Task: estimate the HSE result for As31 Gd1 Se32 Te16 [Cm, #8].
Answer: computed VBM–CBM gap 1.04 eV

Task: estimate the r²SCAN result for B1 Mg1 Pd3 [Pm-3m, #221].
Answer: computed VBM–CBM gap 0.00 eV

Q: What does HSE give for Au1 Cl1 O2 Sr2 [R-3m, #166]?
A: The computed VBM–CBM gap is 3.90 eV.

Q: What does DD-RSH-CAM with spin-orbit coupling give for Ba1 Ge4 In1 N7 [P63mc, #186]?
A: The computed VBM–CBM gap is 3.22 eV.